According to LAK, interstitial O in a stack of amorphous HfO2 between TiN(111) electrodes with 5.2 more O per nm² (2.5 Å inside the electrode from interface 1, 8.6×10¹³ per cm²) (remark: one site in one model; only metastable here; includes a wider rearrangement of the stack; not checked against measurements) has a formation energy with E$_F$ at the electrode Fermi level, relative to O$_2$ molecules of 1.39 eV. At the r²SCAN level, an O vacancy in a stack of orthorhombic Hf0.5Zr0.5O2 between W(001) electrodes (1.9 Å from the outermost electrode layer at interface 2, site with 1 W + 2 Zr nearest neighbours, areal density 7.5×10¹³ cm⁻²) (remark: one site in one model; not checked against measurements) shows a formation energy with E$_F$ at the electrode Fermi level, relative to O$_2$ molecules of 5.50 eV, an energy change on transferring O from this site to an interstitial site within the gate metal (negative if favorable) of 5.11 eV and a segregation energy of this site's O to the nearer interface (negative = segregation favored) of 0.51 eV. According to r²SCAN, H on O's site in a stack of amorphous Al$_2$O$_3$ between Mo(110) electrodes (0.9 Å from the outermost electrode layer at interface 1, site with 1 Al + 3 Mo nearest neighbours, areal density 8.9×10¹³ cm⁻²) (remark: one site in one model; the defect moves or rebonds away from this site; includes a wider rearrangement of the stack; not checked against measurements) has an E$_f$ at the electrode's E$_F$ (H$_2$ and O$_2$ molecule references) of 3.70 eV. At the LAK level, F interstitial in an electrode/dielectric/electrode stack of (001)-oriented monoclinic HfO$_2$ between Ti$_3$AlC(001) (host: monoclinic HfO$_2$, distance from electrode surface plane: 7.6 Å at interface 1, defects per unit area: 7.5×10¹³ cm⁻²) (remark: one site in one model; the defect moves or rebonds away from this site; far spins add noise; only one void was searched; not checked against measurements) shows a formation energy with E$_F$ at the electrode Fermi level, relative to F$_2$ molecules of -4.31 eV.